Q: What does vdW-DF2 give for Sc3H2FBr3I3 (Cm, #8) (remark: doubtful)?
A: The hole conductivity effective mass (directional harmonic mean) is 0.888 m_0.